Simulation summary

According to HSE06@PBE, the (010) surface of InGa2P3 in Imm2 (5.9 Å film) has an electron affinity of 4.95 eV.
At the SevenNet-l3i5 (machine-learned potential) level, a neutral vacancy on the Si sublattice in α-cristobalite SiO₂ (Si-rich limit, 24-atom supercell) shows a formation energy of 15.84 eV.
At the DFT (PBE) level, the (11-20) surface of Zr2CSn MAX phase in P63/mmc (5.1 Å film) shows a surface energy of 1.86 J/m².
According to DFT (PBE), a (001)-oriented slab of InP (approx. thickness 14 Å, B instead of the outermost In) has a work function of 5.84 eV.
According to PET-OMAD-S (machine-learned potential), Sn₃Ge₆Se₂S₄Te₃ in Cm has a formation energy of -0.25 eV per atom.
At the DFT-LDA level, a 2D sheet of TiSnS₄ in P2/m (1 ML) shows a density of states within about 0.2 eV of the Fermi level of 0.158 states/eV per atom.
According to DFT (PBEsol), ordered Al₀.₅Ga₀.₅Sb in P3m1 has a lattice constant a of 4.327 Å, a lattice constant c of 7.137 Å, a density of 4.882 g/cm³, a mean distance to the nearest neighbour of 2.655 Å and a mean distance from Al to its 4 nearest neighbours of 2.663 Å.
At the DFT (PBE) level, an O atom occupying a N lattice site (site 2 of 4) in Si₂GeN₄ in P2₁/m (substitution level 1/16) shows a substitution energy of 0.59 eV.
According to DFT (PBEsol), the (100) face of tetragonal ZrO₂ (slab thickness = 9.0 Å) has a mean distance to the nearest neighbour of 2.052 Å, a distance between the film's outermost nuclei of 7.296 Å and a shortest distance between two atoms of 2.011 Å.
At the r2SCAN meta-GGA level, a (112̄0)-oriented slab of AlCu (approx. thickness 8 Å, Sn instead of the outermost Al) shows a work function of 4.59 eV.
At the PET-OMAD-S (machine-learned potential) level, ordered Sn₀.₂₅Si₀.₂₅Ge₀.₅ in Cm shows a transverse speed of sound in a polycrystal of 2.298 km/s and an elastic Debye temperature of 257.9 K.
At the DFT (PBE) level, GaAlNP in Pmm2 shows a lattice constant a of 3.512 Å, a lattice constant b of 3.572 Å and a lattice constant c of 4.948 Å.
At the PET-OMat-S (machine-learned potential) level, VCoNiSi₆ in I4mm shows a formation energy of -0.31 eV per atom.
According to MACE-MPA-0+D3(BJ) (machine-learned potential), K₅SrCaP₃ in I4̄m2 has an elastic Debye temperature of 286.8 K.
At the DFT (PBEsol) level, neutral antisite W on the Mo sublattice in W₂Mo in P3̄m1 (27 atoms/cell) shows a density of states within about 0.4 eV of the Fermi level of 0.516 states/eV per atom.
According to SevenNet-l3i5 (machine-learned potential), ordered HfSn₀.₅Si₀.₅O₄ in P1̄ has a formation energy of -2.73 eV per atom.